First-principles data

Cr$_{2}$InAs$_{3}$ [No. 160] by r²SCAN+rVV10 => largest atomic magnetic moment 3.14 μ_B, magnetization 0.04 T, magnitude of the spin polarisation of the Fermi-level density of states 43 %, energy of the lowest non-ferromagnetic order relative to the ferromagnetic state -53 meV per magnetic atom
TiGeF$_{6}$ [No. 198], start: r²SCAN by G₀W₀@r²SCAN => minimum direct G0W0 band gap (r2SCAN starting point) 7.49 eV, minimum direct gap minus fundamental gap from G0W0 on top of r2SCAN 0.10 eV
SnMo2O6 [Pmn21] by r²SCAN+U+rVV10 (remark: the magnetic order is undecided) => largest atomic magnetic moment 1.27 μ_B, magnetization 0.44 T, magnitude of the spin polarisation of the Fermi-level density of states 100 %, energy of the lowest non-ferromagnetic order relative to the ferromagnetic state 0.0 meV per magnetic atom
BiPtO$_{4}$ [No. 60] by r²SCAN+rVV10 => magnetization M 0.00 Bohr magnetons per atom
SnGe2O5 [P-1] by r²SCAN+rVV10 => magnetization M 0.00 Bohr magnetons per atom
InZr$_{2}$TiN$_{5}$ [No. 194] by r²SCAN => magnetization M 0.00 Bohr magnetons per atom
V$_{2}$MoO$_{7}$ [No. 4] by r²SCAN+U+rVV10 => ΔE$_{f}$ -2.22 eV per atom
Nb2SeS2 [P21/c] by r²SCAN+rVV10 => ρ$_{calc}$ 5.79 g cm⁻³, atomisation energy per atom 5.73 eV per atom, density of states at the Fermi energy 0.122 per eV per atom